DFT results

According to DFT-PBEsol, rhombohedral Ga<sub>2</sub>In<sub>3</sub>Sb<sub>5</sub> (R3m) (remark: doubtful) has a density of states N(E) averaged over approximately E<sub>F</sub> ± 0.2 eV of 0.032 states/eV per atom.